Formula; Case; Method; Remark; Result
formation of cyclo[CH₂CHCHCHCHCH]* and H* from 1,3-cyclohexadiene adsorbed on Mo(111); chd: 1,3-cyclohexadiene; harmonic transition-state theory on optB88-vdW//rev-vdW-DF2; the same calculation in rev-vdW-DF2 missed its lab check on barriers; "decadic logarithm of the forward rate coefficient in s⁻¹ at 200 °C 10.8; decadic logarithm of the forward rate coefficient in s⁻¹ at 300 °C 11.2; decadic logarithm of the forward rate coefficient in s⁻¹ at 400 °C 11.5; base-10 logarithm of the per-site reverse rate constant in s⁻¹ at 300 °C and unit coverages 7.8; log10 of the reaction probability per incident gas molecule at 300 °C 0.0"
elementary step CH₃N(C)CH₂CO* + * → CH₃N(C)CH₂* + CO* on Ni(111); -; harmonic transition-state theory on r2SCAN+rVV10//rev-vdW-DF2; the same calculation in rev-vdW-DF2 missed its lab check on barriers; "decadic logarithm of the forward rate coefficient in s⁻¹ at 200 °C 5.0; decadic logarithm of the forward rate coefficient in s⁻¹ at 300 °C 6.6; decadic logarithm of the forward rate coefficient in s⁻¹ at 400 °C 7.7; base-10 logarithm of the per-site reverse rate constant in s⁻¹ at 300 °C and unit coverages 3.3"
the reaction CH2NH* → CH2* + NH* on Si-terminated hexagonal MoSi2(10-11); -; harmonic transition-state theory on optB88-vdW//rev-vdW-DF2; the same calculation in rev-vdW-DF2 missed its lab check on barriers; "decadic logarithm of the forward rate coefficient in s⁻¹ at 200 °C 0.4; decadic logarithm of the forward rate coefficient in s⁻¹ at 300 °C 2.8; decadic logarithm of the forward rate coefficient in s⁻¹ at 400 °C 4.4; base-10 logarithm of the per-site reverse rate constant in s⁻¹ at 300 °C and unit coverages -3.2; log10 of the reaction probability per incident gas molecule at 300 °C 0.0"
elementary step CH₃CO* + * → CH₃* + CO* on Co(0001); -; harmonic transition-state theory on rev-vdW-DF2; this method missed its lab check on barriers; "decadic logarithm of the forward rate coefficient in s⁻¹ at 200 °C 5.0; decadic logarithm of the forward rate coefficient in s⁻¹ at 300 °C 6.5; decadic logarithm of the forward rate coefficient in s⁻¹ at 400 °C 7.6; base-10 logarithm of the per-site reverse rate constant in s⁻¹ at 300 °C and unit coverages 0.0"
elementary step CH₃CH₂CH₂* → CH₃CHCH₂* + H* at the Al/Co-terminated (110) surface of CoAl; -; harmonic transition-state theory on rev-vdW-DF2; this method missed its lab check on barriers; "decadic logarithm of the forward rate coefficient in s⁻¹ at 200 °C 12.1; decadic logarithm of the forward rate coefficient in s⁻¹ at 300 °C 12.1; decadic logarithm of the forward rate coefficient in s⁻¹ at 400 °C 12.1; base-10 logarithm of the per-site reverse rate constant in s⁻¹ at 300 °C and unit coverages 4.9"
the reaction N2* → 2 N* on Sc/Si-terminated ScSi(010) (axes c < a < b); -; harmonic transition-state theory on RPBE//rev-vdW-DF2; "an earlier saddle may be higher; no saddle was found on the path"; "decadic logarithm of the forward rate coefficient in s⁻¹ at 200 °C 8.2; decadic logarithm of the forward rate coefficient in s⁻¹ at 300 °C 9.0; decadic logarithm of the forward rate coefficient in s⁻¹ at 400 °C 9.6; log10 of the reaction probability per incident gas molecule at 300 °C -5.1"
H loss from SiH₂Br₂* to give SiHBr₂* and H* on Si-terminated C49-TiSi₂(021) (a axis shortest, b axis longest); -; harmonic transition-state theory on RPBE//rev-vdW-DF2; "DFT didn't follow the whole path; the reactant is unbound in this method, so this means little"; "decadic logarithm of the forward rate coefficient in s⁻¹ at 200 °C 7.7; decadic logarithm of the forward rate coefficient in s⁻¹ at 300 °C 8.4; decadic logarithm of the forward rate coefficient in s⁻¹ at 400 °C 8.9"
splitting of CH₃OH* into CH₃* + OH* on the mixed nickel/silicon-terminated NiSi(111) surface; -; harmonic transition-state theory on optB88-vdW//rev-vdW-DF2; the same calculation in rev-vdW-DF2 missed its lab check on barriers; "decadic logarithm of the forward rate coefficient in s⁻¹ at 200 °C 6.9; decadic logarithm of the forward rate coefficient in s⁻¹ at 300 °C 8.2; decadic logarithm of the forward rate coefficient in s⁻¹ at 400 °C 9.1; base-10 logarithm of the per-site reverse rate constant in s⁻¹ at 300 °C and unit coverages -12.9; log10 of the reaction probability per incident gas molecule at 300 °C -1.4"
the reaction CH2NH* → CH2N* + H* on Al/Ni-terminated NiAl(110); -; harmonic transition-state theory on optB88-vdW//rev-vdW-DF2; the same calculation in rev-vdW-DF2 missed its lab check on barriers; "decadic logarithm of the forward rate coefficient in s⁻¹ at 200 °C 3.5; decadic logarithm of the forward rate coefficient in s⁻¹ at 300 °C 5.3; decadic logarithm of the forward rate coefficient in s⁻¹ at 400 °C 6.5; base-10 logarithm of the per-site reverse rate constant in s⁻¹ at 300 °C and unit coverages 1.6; log10 of the reaction probability per incident gas molecule at 300 °C -2.5"
reaction SiH2N(CH3)2* → SiHN(CH3)2* + H* on Si-terminated ZrSi2(021) (axes c < a < b); -; harmonic transition-state theory on RPBE//rev-vdW-DF2; -; "decadic logarithm of the forward rate coefficient in s⁻¹ at 200 °C 9.0; decadic logarithm of the forward rate coefficient in s⁻¹ at 300 °C 9.7; decadic logarithm of the forward rate coefficient in s⁻¹ at 400 °C 10.2; base-10 logarithm of the per-site reverse rate constant in s⁻¹ at 300 °C and unit coverages 6.5"
the reaction cyclo[CCCH2CHCCCHCH2]* → CCHCH2CCCH2CHC* on Rh(211); -; harmonic transition-state theory on rev-vdW-DF2; this method missed its lab check on barriers; "decadic logarithm of the forward rate coefficient in s⁻¹ at 200 °C 4.0; decadic logarithm of the forward rate coefficient in s⁻¹ at 300 °C 5.6; decadic logarithm of the forward rate coefficient in s⁻¹ at 400 °C 6.8; log10 of the reverse rate coefficient in s⁻¹ at 300 °C 1.3"
the reaction TiCpCl3* + Al* → TiCpCl2* + AlCl* on Al-terminated Al3Ti(110); -; harmonic transition-state theory on rev-vdW-DF2; "this method missed its lab check on barriers; a lower path, on which other bonds change too, may exist; a lower minimum lies just before the saddle"; "log10(k_f/s⁻¹) at 200 °C, per site at unit coverages 7.3; log10(k_f/s⁻¹) at 300 °C, per site at unit coverages 8.1; log10(k_f/s⁻¹) at 400 °C, per site at unit coverages 8.7"
the reaction CH3F* → CH3* + F* on Ir(111); -; harmonic transition-state theory on rev-vdW-DF2; "this method missed its lab check on barriers; only an estimate, as no saddle converged"; "decadic logarithm of the forward rate coefficient in s⁻¹ at 200 °C 1.9; decadic logarithm of the forward rate coefficient in s⁻¹ at 300 °C 3.6; decadic logarithm of the forward rate coefficient in s⁻¹ at 400 °C 4.7; base-10 logarithm of the per-site reverse rate constant in s⁻¹ at 300 °C and unit coverages 0.5; log10 of the reaction probability per incident gas molecule at 300 °C -8.9"
conversion of surface-bound cyclo[CCH(O)CHCHCH] to cyclo[CCCH(O)CHCH] by O adatoms, with OH* as co-product, on Ru(101̄5); -; harmonic transition-state theory on RPBE//rev-vdW-DF2; -; "log10(k_f/s⁻¹) at 200 °C, per site at unit coverages -4.1; log10(k_f/s⁻¹) at 300 °C, per site at unit coverages -1.1; log10(k_f/s⁻¹) at 400 °C, per site at unit coverages 1.0; base-10 logarithm of the per-site reverse rate constant in s⁻¹ at 300 °C and unit coverages -0.7"
the reaction Al(CH3CH(CH2)CH3)2(CH3CH(CH3)O)* → Al(CH3CH(CH2)CH3)2* + CH3CH(CH3)O* on Al-terminated γ-TiAl(110); -; harmonic transition-state theory on rev-vdW-DF2; this method missed its lab check on barriers; "decadic logarithm of the forward rate coefficient in s⁻¹ at 200 °C 5.0; decadic logarithm of the forward rate coefficient in s⁻¹ at 300 °C 6.4; decadic logarithm of the forward rate coefficient in s⁻¹ at 400 °C 7.4; base-10 logarithm of the per-site reverse rate constant in s⁻¹ at 300 °C and unit coverages 6.9; log10 of the reaction probability per incident gas molecule at 300 °C 0.0"
splitting of chemisorbed SiICH₃ into adsorbed SiCH₃ and an iodine adatom on Si-terminated Mo₃Si(110); -; harmonic transition-state theory on rev-vdW-DF2; this method missed its lab check on barriers; "decadic logarithm of the forward rate coefficient in s⁻¹ at 200 °C 12.2; decadic logarithm of the forward rate coefficient in s⁻¹ at 300 °C 12.3; decadic logarithm of the forward rate coefficient in s⁻¹ at 400 °C 12.4; base-10 logarithm of the per-site reverse rate constant in s⁻¹ at 300 °C and unit coverages 10.3"
the reaction Ti(NH2)Br2* → Ti(NH2)Br* + Br* on N/Ti-terminated TiN(100); -; harmonic transition-state theory on optB88-vdW//rev-vdW-DF2; the same calculation in rev-vdW-DF2 missed its lab check on barriers; "decadic logarithm of the forward rate coefficient in s⁻¹ at 200 °C 5.5; decadic logarithm of the forward rate coefficient in s⁻¹ at 300 °C 6.7; decadic logarithm of the forward rate coefficient in s⁻¹ at 400 °C 7.6; base-10 logarithm of the per-site reverse rate constant in s⁻¹ at 300 °C and unit coverages 11.4"
elementary step CH₂CCHCCH₂* → CH₂CCHCCH* + H* at the Al/Rh-terminated (110) surface of RhAl; -; harmonic transition-state theory on r2SCAN+rVV10//rev-vdW-DF2; "the same calculation in rev-vdW-DF2 missed its lab check on barriers; the barrier may be far too high, as the path may not begin at the reactant's lowest pose"; "decadic logarithm of the forward rate coefficient in s⁻¹ at 200 °C 6.2; decadic logarithm of the forward rate coefficient in s⁻¹ at 300 °C 7.5; decadic logarithm of the forward rate coefficient in s⁻¹ at 400 °C 8.4; base-10 logarithm of the per-site reverse rate constant in s⁻¹ at 300 °C and unit coverages 6.8"
the reaction CH2CN* → CH2* + CN* on Si-terminated IrSi(011) (axes b < a < c); -; harmonic transition-state theory on RPBE//rev-vdW-DF2; the barrier may be far too high, as the path may not begin at the reactant's lowest pose; "decadic logarithm of the forward rate coefficient in s⁻¹ at 200 °C -4.7; decadic logarithm of the forward rate coefficient in s⁻¹ at 300 °C -1.7; decadic logarithm of the forward rate coefficient in s⁻¹ at 400 °C 0.4; base-10 logarithm of the per-site reverse rate constant in s⁻¹ at 300 °C and unit coverages 4.7"
splitting of chemisorbed SiClI into adsorbed SiI and a chlorine adatom on Si-terminated NbSi₂(101̄2); -; harmonic transition-state theory on optB88-vdW//rev-vdW-DF2; the same calculation in rev-vdW-DF2 missed its lab check on barriers; "decadic logarithm of the forward rate coefficient in s⁻¹ at 200 °C 8.5; decadic logarithm of the forward rate coefficient in s⁻¹ at 300 °C 9.2; decadic logarithm of the forward rate coefficient in s⁻¹ at 400 °C 9.6"
the reaction Mo(NH)(PF3)3* → MoN(PF3)3* + H* on Mo/N-terminated β-Mo2N(001); -; harmonic transition-state theory on optB88-vdW//rev-vdW-DF2; the same calculation in rev-vdW-DF2 missed its lab check on barriers; "decadic logarithm of the forward rate coefficient in s⁻¹ at 200 °C 2.1; decadic logarithm of the forward rate coefficient in s⁻¹ at 300 °C 4.2; decadic logarithm of the forward rate coefficient in s⁻¹ at 400 °C 5.6"
iodine transfer from adsorbed SiI₂N(C(CH₃)(NCH₃))(CH₃) to the Ni-terminated δ-Ni₂Si(100) surface (b < a < c cell) leaving adsorbed SiIN(C(CH₃)(NCH₃))(CH₃); -; harmonic transition-state theory on RPBE//rev-vdW-DF2; -; "decadic logarithm of the forward rate coefficient in s⁻¹ at 200 °C 11.5; decadic logarithm of the forward rate coefficient in s⁻¹ at 300 °C 11.7; decadic logarithm of the forward rate coefficient in s⁻¹ at 400 °C 11.8"
surface reaction SiHCl* → SiH* + Cl* on the Si-terminated PtSi(011) surface (axes b < a < c); -; harmonic transition-state theory on RPBE//rev-vdW-DF2; -; "decadic logarithm of the forward rate coefficient in s⁻¹ at 200 °C 7.5; decadic logarithm of the forward rate coefficient in s⁻¹ at 300 °C 8.4; decadic logarithm of the forward rate coefficient in s⁻¹ at 400 °C 9.0; base-10 logarithm of the per-site reverse rate constant in s⁻¹ at 300 °C and unit coverages 5.2"
Ta(CH₃)* dissociation to Ta* + CH₃* over Si-terminated TaSi₂(101̄2); -; harmonic transition-state theory on r2SCAN+rVV10//rev-vdW-DF2; "the same calculation in rev-vdW-DF2 missed its lab check on barriers; an earlier saddle may be higher; no saddle, and the path may rise further"; "decadic logarithm of the forward rate coefficient in s⁻¹ at 200 °C 5.7; decadic logarithm of the forward rate coefficient in s⁻¹ at 300 °C 6.7; decadic logarithm of the forward rate coefficient in s⁻¹ at 400 °C 7.4; base-10 logarithm of the per-site reverse rate constant in s⁻¹ at 300 °C and unit coverages 12.3"
dissociation of Al(CH₃CH(CH₂)CH₃)Cl* into Al(CH₃CH(CH₂)CH₃)* and Cl* on Al/Sc-terminated Al₃Sc(111); -; harmonic transition-state theory on rev-vdW-DF2; this method missed its lab check on barriers; "decadic logarithm of the forward rate coefficient in s⁻¹ at 200 °C 10.8; decadic logarithm of the forward rate coefficient in s⁻¹ at 300 °C 11.2; decadic logarithm of the forward rate coefficient in s⁻¹ at 400 °C 11.4; base-10 logarithm of the per-site reverse rate constant in s⁻¹ at 300 °C and unit coverages 11.3"
reaction dmap* → CH3N(CH3)CH2CH(CH2)O* + H* on Al-terminated θ-CuAl2(001); dmap: 1-dimethylamino-2-propoxide; harmonic transition-state theory on optB88-vdW//rev-vdW-DF2; the same calculation in rev-vdW-DF2 missed its lab check on barriers; "decadic logarithm of the forward rate coefficient in s⁻¹ at 200 °C -2.9; decadic logarithm of the forward rate coefficient in s⁻¹ at 300 °C -0.1; decadic logarithm of the forward rate coefficient in s⁻¹ at 400 °C 1.9"
splitting of chemisorbed CH₃CH(CH₃)NCH into adsorbed CH₃C(CH₃)NCH and a hydrogen adatom on Si-terminated CoSi₂(111); -; harmonic transition-state theory on RPBE//rev-vdW-DF2; -; "decadic logarithm of the forward rate coefficient in s⁻¹ at 200 °C 0.8; decadic logarithm of the forward rate coefficient in s⁻¹ at 300 °C 2.9; decadic logarithm of the forward rate coefficient in s⁻¹ at 400 °C 4.3; base-10 logarithm of the per-site reverse rate constant in s⁻¹ at 300 °C and unit coverages 4.3"
reaction CH₂* + O* → CH* + OH* on the Pt(111) surface; -; harmonic transition-state theory on RPBE//rev-vdW-DF2; -; "log10(k_f/s⁻¹) at 200 °C, per site at unit coverages -0.4; log10(k_f/s⁻¹) at 300 °C, per site at unit coverages 2.0; log10(k_f/s⁻¹) at 400 °C, per site at unit coverages 3.7; base-10 logarithm of the per-site reverse rate constant in s⁻¹ at 300 °C and unit coverages -3.6"
the reaction SiI3OCH(CH2N(CH3)2)(CH3)* → SiI2OCH(CH2N(CH3)2)(CH3)* + I* on Si-terminated NiSi2(111); -; harmonic transition-state theory on r2SCAN+rVV10//rev-vdW-DF2; the same calculation in rev-vdW-DF2 missed its lab check on barriers; "decadic logarithm of the forward rate coefficient in s⁻¹ at 200 °C 9.0; decadic logarithm of the forward rate coefficient in s⁻¹ at 300 °C 9.7; decadic logarithm of the forward rate coefficient in s⁻¹ at 400 °C 10.3; base-10 logarithm of the per-site reverse rate constant in s⁻¹ at 300 °C and unit coverages -1.8; log10 of the reaction probability per incident gas molecule at 300 °C 0.0"
CH₃C(C)CCH₂* → CH₃CC* + CH₂C* on Ru/Si-terminated RuSi(110) with the CsCl structure; -; harmonic transition-state theory on rev-vdW-DF2; this method missed its lab check on barriers; "decadic logarithm of the forward rate coefficient in s⁻¹ at 200 °C 2.4; decadic logarithm of the forward rate coefficient in s⁻¹ at 300 °C 4.4; decadic logarithm of the forward rate coefficient in s⁻¹ at 400 °C 5.9; base-10 logarithm of the per-site reverse rate constant in s⁻¹ at 300 °C and unit coverages 7.2"